First-principles data

Sr2TiSnO6 [P4/m] | RPBE | harmonic average of the effective mass of holes over crystal directions 1.177 m_0
orthorhombic ZnGeN2 [Pna2_1], [001], [010] shear strain component = +4.5% | PBE+D3(BJ) | harmonic average of the effective mass of holes over crystal directions 0.442 m_0 | strain energy per atom 6.046 meV atom⁻¹ | σ_shear 3.685 GPa
orthorhombic Sn3GeO8 [Cmmm], uniaxial [001] strain of -2% | GGA-PBE | harmonic average of the effective mass of holes over crystal directions 1.521 m_0 | strain energy per atom 4.853 meV atom⁻¹ | applied uniaxial stress (σ > 0 for tension) -6.585 GPa
rhombohedral Sr2HgB2O6 [R-3m], under biaxial strain of -3% in the (0001) plane, other dimensions fixed | LAK (remark: doubtful) | harmonic average of the effective mass of holes over crystal directions 1.268 m_0
zircon-type LuVO4 [I4_1/amd], uniaxial [001] strain of +4.5% | r²SCAN | harmonic average of the effective mass of holes over crystal directions 4.393 m_0 | strain energy per atom 18.81 meV atom⁻¹ | applied uniaxial stress (σ > 0 for tension) 9.909 GPa
monoclinic MgCdZn2Si2O8 [C2], (010) in-plane biaxial strain of -1% | SCAN (remark: doubtful) | harmonic average of the effective mass of holes over crystal directions 3.741 m_0
orthorhombic Sr3Zr2TiO9 [Cmmm], [010], [100] shear strain component = +1.5% | GGA-PBEsol | harmonic average of the effective mass of holes over crystal directions 1.385 m_0 | strain energy per atom 0.790 meV atom⁻¹ | σ_shear 1.419 GPa
Nb2O5 [Pmm2], +0.5% biaxial strain in the (010) plane | GGA-PBEsol | harmonic average of the effective mass of holes over crystal directions 1.876 m_0 | strain energy per atom 0.763 meV atom⁻¹ | mean biaxial stress (tension positive) 2.367 GPa
rhombohedral Al4C3 | GGA-PBE | harmonic average of the effective mass of holes over crystal directions 0.723 m_0
tetragonal SrCu2S2 [I4/mmm] | r²SCAN | harmonic average of the effective mass of holes over crystal directions 1.520 m_0 | Hill-averaged shear modulus G_H 28.39 GPa | isotropic Young's modulus in the Voigt–Reuss–Hill (VRH) scheme 75.87 GPa | C11 152.3 GPa | C12 27.16 GPa
W2MoS4Se2, isolated sheet, strained +1% along both in-plane axes | GGA-PBEsol (remark: doubtful) | harmonic average of the effective mass of holes over crystal directions 0.475 m_0
tetragonal KLiTe [P4/nmm], (001) in-plane biaxial strain of +1.5% | r2SCAN+D3(BJ) (remark: doubtful) | harmonic average of the effective mass of holes over crystal directions 0.705 m_0
trigonal WMoS2Se2 [P3m1], under biaxial strain of +1.5% in the (0001) plane, other dimensions fixed | PBE+D3(BJ) | harmonic average of the effective mass of holes over crystal directions 0.749 m_0 | strain energy per atom 6.192 meV atom⁻¹ | mean biaxial stress (tension positive) 3.702 GPa
rhombohedral BaHgF2Cl2 [R-3m] | GGA-PBEsol (remark: doubtful) | harmonic average of the effective mass of holes over crystal directions 6.915 m_0
orthorhombic GaVO4 [Cmmm] | GGA-PBEsol | harmonic average of the effective mass of holes over crystal directions 1.767 m_0
Ge2COS [Cc], +1.5% biaxial strain in the (001) plane, other dimensions held | MS2 | harmonic average of the effective mass of holes over crystal directions 1.538 m_0
rhombohedral MoSeTe [R3m], [1-100], [0001] shear strain component = +1.5% | PW91 | harmonic average of the effective mass of holes over crystal directions 1.031 m_0
trigonal CdZn5S6 [P3m1], (0001) in-plane biaxial strain of +3% | GLLB-SC | harmonic average of the effective mass of holes over crystal directions 0.540 m_0
monoclinic LaSc4InN6 [C2/m] | GGA-PBEsol | harmonic average of the effective mass of holes over crystal directions 0.505 m_0
HFeO2 [P-1], at 6 GPa | GGA-PBEsol | harmonic average of the effective mass of holes over crystal directions 1.119 m_0 | maximum local spin moment 3.565 μ_B; vs measured: HFeO2 (goethite, Pnma) at ambient pressure: ordered moment = 3.8 μB (for Fe)
orthorhombic Al4HfTiO10 [Amm2], (001) in-plane biaxial strain of -1.2% | r²SCAN | harmonic average of the effective mass of holes over crystal directions 1.024 m_0
rhombohedral CdZnTi2O6 [R3] | PW91 (remark: doubtful) | harmonic average of the effective mass of holes over crystal directions 1.803 m_0
orthorhombic SrCaAsI [Pmm2], (001) in-plane biaxial strain of -0.5% | LAK | harmonic average of the effective mass of holes over crystal directions 0.935 m_0
monoclinic SnGe3SSe3 [Pm], at 2 GPa | rev-vdW-DF2 | harmonic average of the effective mass of holes over crystal directions 0.259 m_0
monoclinic WMoO6 [Pm], (001) in-plane biaxial strain of +1.2% | rev-vdW-DF2 (remark: doubtful) | harmonic average of the effective mass of holes over crystal directions 1.825 m_0
orthorhombic LiInBr4 [Cmmm] | LDA | harmonic average of the effective mass of holes over crystal directions 1.039 m_0
GeSi7C8 [R3m] | GGA-PBE | harmonic average of the effective mass of holes over crystal directions 0.614 m_0
orthorhombic GaAlPSb [Pmm2] | r²SCAN | harmonic average of the effective mass of holes over crystal directions 0.178 m_0
SiO2 [Pna21], +3% uniaxial strain along [001], other dimensions held | GGA-PBE | harmonic average of the effective mass of holes over crystal directions 2.304 m_0 | strain energy per atom 2.475 meV atom⁻¹ | applied uniaxial stress (σ > 0 for tension) 1.965 GPa
cubic Sr2HfSnO6 [Fm-3m] | revTPSS (remark: doubtful) | harmonic average of the effective mass of holes over crystal directions 1.156 m_0
HfZrN2Br2, isolated sheet, uniaxial ΔL/L_0 = +6% along the in-plane direction orthogonal to a shortest lattice vector | GGA-PBE | harmonic average of the effective mass of holes over crystal directions 1.496 m_0
monoclinic GeSi2N4 [Cc], (001) in-plane biaxial strain of -2.25% | GFN1-xTB (tight binding) (remark: doubtful) | harmonic average of the effective mass of holes over crystal directions 2.575 m_0